gas-phase reaction SiMe3(NC4H8) + NH3 → SiMe2(NH2)(NC4H8) + CH4, NC4H8: pyrrolidino by ωB97M(2)//PBE0-D3(BJ) => reaction enthalpy change, ΔH_rxn (298 K) -64.9 kJ mol⁻¹
the gas-phase reaction Si(CH3)3(N(CH3)2) → Si(CH3)3(N(CH2)(CH3)) + H by CCSD(T)//PBE0-D3(BJ) (remark: not checked against measurements) => molar enthalpy of reaction at 298 K 379.3 kJ mol⁻¹
gas-phase reaction Al(CH3CH(CH2)CH3)2Cl → Al(CH3CH(CH2)CH3)2 + Cl by PBE0-D3(BJ) (remark: not checked against measurements) => molar enthalpy of reaction at 298 K 502.5 kJ mol⁻¹, ΔrS at 298 K, 1 bar 131 J/(mol K)
the gas-phase oxidative addition Ru(C2H5)Cp(CO) + NH3 → RuH(C2H5)(NH2)Cp(CO) by PW6B95-D3(BJ)//ωB97X-D3(BJ) (remark: the same calculation in ωB97M-V missed its lab check on transition metals' reaction enthalpies) => enthalpy change from reactants to products at 298 K 83.6 kJ mol⁻¹
bimolecular oxidative-addition reaction between Ru(CO)3(g) and SiH2Cl2(g) producing RuH(SiHCl2)(CO)3(g) by CCSD(T)//ωB97X-D3(BJ) (remark: the same calculation in ωB97M-V missed its lab check on transition metals' reaction enthalpies) => enthalpy change from reactants to products at 298 K -185.6 kJ mol⁻¹
gas-phase reaction Ta(OEt)5 + NH3 → Ta(NH2)(OEt)4 + EtOH by CCSD(T)//PBE0-D3(BJ) (remark: not checked against measurements) => reaction enthalpy change, ΔH_rxn (298 K) 53.4 kJ mol⁻¹
gas-phase reaction Al(C2H5)2Cl → Al(C2H5)(CH2)Cl + CH3 by optB88-vdW//PBE0-D3(BJ) (remark: not checked against measurements) => molar enthalpy of reaction at 298 K 333.5 kJ mol⁻¹
the gas-phase reaction ZrCl3(NiPr2) → ZrHCl3 + iPrN=CMe2 by r²SCAN-D4//PBE0-D3(BJ) (remark: not checked against measurements) => reaction enthalpy change, ΔH_rxn (298 K) 218.8 kJ mol⁻¹